FeTi5 in P4/mmm by revTPSS → N(E) within ~0.2 eV of E_F 1.213 states/eV per atom
AlGaHgSe2Te2 in C2 by rMS-RPBEl → average volume per atom 31 A^3/atom
Pb5S5SeSn in P3m1, ε_biax = +3.6% in the (0001) plane, all other strains zero by DFT-HSE06 (remark: doubtful: a control may not isolate what it is meant to, or may not be quite as described) → computed lowest direct band-gap energy E_dir 1.029 eV
ordered BiSBr0.5I0.5 in Pmm2 by rVV10 (remark: doubtful: it relaxed to a cell whose proportions differ from the given one's by over 8%; without LO-TO splitting) → highest-frequency Γ mode without LO–TO splitting 202 1/cm